Calculated properties

According to r²SCAN+rVV10, LiTlSnTe2 (C2/m, monoclinic) has a V_zz(Li) of 0.035 ×10²¹ V/m², an EFG asymmetry parameter η at the Li site of 0.41, a modulus of the lithium nuclear quadrupole coupling e²Qq/h of 0.034 MHz, a frequency of the uppermost Li NQR line of 0.017 MHz, a V_zz(Tl) of 6.80 ×10²¹ V/m² and an EFG asymmetry parameter η at the Tl site of 0.83.
At the r2SCAN meta-GGA level, TiNiAs2 (Pnma, orthorhombic) shows a per-atom electron population of the occupied Ti(3d) states of 3.0, a centre of gravity of the occupied Ti 3d states with respect to the Fermi energy of -2.13 eV, a per-atom electron population of the occupied Ni(3d) states of 8.9, a centre of gravity of the occupied Ni 3d states with respect to the Fermi energy of -2.25 eV, a per-atom electron population of the occupied As(4s) states of 1.6 and a centre of gravity of the occupied As 4s states with respect to the Fermi energy of -11.59 eV.
According to r2SCAN meta-GGA, La2Ni3RhSn4 (P-4m2, tetragonal) has a DOS(E_F) (with SOC) of 0.56 per eV per atom.
According to r²SCAN+rVV10, Cs2EuI2Cl2 (I4/mmm) has a V_zz(Cl) of 1.76 ×10²¹ V/m², an EFG asymmetry parameter η at the Cl site of 0.62, a modulus of the chlorine nuclear quadrupole coupling e²Qq/h of 3.49 MHz and a frequency of the uppermost Cl NQR line of 1.85 MHz.